compound  symmetry  case  theory  result
IrCo5Al6  C2/m  Ni substituting for Co (site 1 of 3), 1 in 15  GGA-PBEsol  near-Fermi-level density of states (DOS, window half-width ≈ 0.4 eV) 0.476 states/eV per atom; spin polarisation near the Fermi level 3.83 %; largest on-site spin moment 0.122 μB
silver nickelate (AgNiO2)  C2/m, No. 12  (100) facet, 10.4 Å film  r2SCAN+rVV10  E_vac − E_CBM 5.2 eV
Mg4Ag5Sn  P4/mmm  (110) surface, 7.2 Å film  GGA-PBEsol  work function 4.1 eV
Cu2 Ge1 Mn1 S4  I-42m, No. 121  -  PBEsol+DMFT  largest screened d-shell local moment in the paramagnetic phase 4.758 μB; instantaneous d-shell moment (maximum over sites) 4.784 μB
Al1 Ru1 Zr1  Cmcm, No. 63  -  r²SCAN  unit-cell parameter a 4.102 angstrom; unit-cell edge length b 9.332 angstrom; c-axis length 5.372 angstrom; density 7.082 g/cm³; average nearest-neighbor distance 2.645 angstrom; shortest nearest-neighbor distance 2.593 angstrom
Au1 Co1 In1  Imma, No. 74  -  r²SCAN  near-Fermi-level density of states (DOS, window half-width ≈ 0.4 eV) 0.535 states/eV per atom; spin polarisation near the Fermi level -39.02 %; largest on-site spin moment 1.652 μB
Al1 Cu4 Ti2 W1  P21/m, No. 11  (010) facet, 8.4 Å film  r²SCAN  work function 3.9 eV
Zr3TaC2N2  R-3m  neutral N-on-C antisite, 32-atom cell, from the pure elements  GGA-PBEsol  energy of formation -1.5 eV
Mo1 Re1 Se4  Pmmn, No. 59  -  LDA  near-Fermi-level density of states (DOS, window half-width ≈ 0.4 eV) 0.420 states/eV per atom
Ag4 Br8 Cd1 Hg1  Amm2, No. 38  -  r²SCAN  ΔEf -0.7 eV/atom
Ru1 Si1 Ti1  Pnma, No. 62  (010) facet, 7.9 Å film  PET-OMat-S (machine-learned potential)  E_surf 2.4 J/m^2
N2 Nb3 O1  P4/mmm, No. 123  -  MACE-MPA-0 (machine-learned potential)  volume 13 Å^3/atom